At the hybrid DFT (HSE06) level, cubic Rb2LiLuF6 [Fm-3m] shows a computed least direct gap of 9.06 eV, a density of 4.95 g/cm³ and an energy above competing phases of 19 meV/atom.
At the hybrid DFT (HSE06) level, monoclinic NaNiF4 [P21/c] shows a computed least direct gap of 3.01 eV.